Simulation summary

## amorphous Ga-Zn-O with Ga:Zn = 2:1, Ga atom (bonded to 5 O; to 4 O without the defect; 3.35 Å from the defect) at interstitial H (charge -1; as H on metal; nearest metals Ga at 1.6 Å, Zn at 1.8 Å, Zn at 3.0 Å, Ga at 3.4 Å and Ga at 3.4 Å)
r²SCAN results
remark: such values missed their lab check; a learned potential made the glass; usually not the lowest form at this charge
⁷¹Ga quadrupolar coupling constant C_Q: 12.0 MHz
electric field gradient asymmetry parameter: 0.15

## amorphous phase of In-Ga-Zn-O with 1:4:1 cation stoichiometry, Ga atom (bonded to 4 O; 2.30 Å from the defect) at an O vacancy with one H 3.1 Å away (charge -1; as H on metal; the missing O was bonded to 3 Ga; the metals nearest to the vacant site are Ga at 1.6 Å, Ga at 2.3 Å, Ga at 2.6 Å, Ga at 3.0 Å and Zn at 3.2 Å)
LAK on r2SCAN geometries results
remark: such values missed their lab check; a learned potential made the glass; it may ionize in a larger cell; metals trap two of the electrons, and in HSE06 such forms are almost never as stable as charge +1; includes a lasting rearrangement of the glass
⁷¹Ga quadrupolar coupling constant C_Q: -14.6 MHz

## amorphous In-Ga oxide (In:Ga = 1:5), Ga atom (bonded to 4 O at 1.82 to 1.96 Å), defect-free, quenched sample 5
r²SCAN results
remark: such values missed their lab check; a learned potential made the glass
⁷¹Ga quadrupolar coupling constant C_Q: 20.2 MHz
electric field gradient asymmetry parameter: 0.58

## amorphous In-Ga oxide (In:Ga = 1:2), Ga atom (bonded to 4 O; 3.59 Å from the defect) at interstitial H (charge -1; as a hydroxyl; nearest metals Ga at 2.4 Å, In at 2.8 Å, Ga at 2.9 Å, Ga at 3.1 Å and Ga at 3.4 Å)
r²SCAN results
remark: such values missed their lab check; a learned potential made the glass; metals trap two of the electrons, and in HSE06 such forms are almost never as stable as charge +1
⁷¹Ga quadrupolar coupling constant C_Q: 26.6 MHz
electric field gradient asymmetry parameter: 0.59